* W₅Mo (No. 65): EAM (force field) V/N 15.8 Å3/atom
* CrMoN2 (P3m1), neutral N vacancy (site 1 of 4), 32-atom cell, from the pure elements: DFT (PBEsol) formation energy 1.52 eV
* Co₂HfSi₂ (No. 139), (100) surface plane, 5.6 Å thick film: optB86b-vdW (remark: doubtful: it includes the strain energy of another functional's geometry) γ_surf 2.87 J m⁻²
* wurtzite AlAs (No. 186), substitutional Si impurity at the Al site, sublattice concentration 1/24: DFT (PBE) (remark: doubtful: it includes the strain energy of another functional's geometry) substitution energy 1.97 eV